{"compound": "HfVN2", "space_group": "P-6m2", "system": "+1.2% biaxial strain in the (0001) plane", "method": "PBEsol", "lattice constant a [Å]": 2.968, "lattice constant c [Å]": 5.261, "density [g/cm³]": 10.65, "mean distance to the nearest neighbour [Å]": 2.134, "shortest distance from Hf to its first shell of neighbours [Å]": 2.216, "longest distance from Hf to its first shell of neighbours [Å]": 2.216}
{"compound": "β-GaAlO3", "system": "+1.5% biaxial strain in the (001) plane", "method": "PBEsol", "lattice constant a [Å]": 12.30, "lattice constant b [Å]": 3.045, "lattice constant c [Å]": 5.675, "density [g/cm³]": 4.654, "mean distance to the nearest neighbour [Å]": 1.815, "shortest distance from Ga to its first shell of neighbours [Å]": 1.944}
{"compound": "ordered Ta0.25Nb0.75N", "space_group": "Fmm2, #42", "method": "r2SCAN", "lattice constant a [Å]": 5.760, "lattice constant b [Å]": 5.900, "lattice constant c [Å]": 10.22, "density [g/cm³]": 9.866, "mean distance to the nearest neighbour [Å]": 2.223}
{"compound": "Ir2Cu3Al3", "space_group": "P-6m2, #187", "system": "at 4 GPa", "method": "PBE", "lattice constant a [Å]": 4.192, "lattice constant c [Å]": 7.620, "density [g/cm³]": 9.394, "mean distance to the nearest neighbour [Å]": 2.453, "shortest distance from Cu to its first shell of neighbours [Å]": 2.420, "longest distance from Cu to its first shell of neighbours [Å]": 2.724}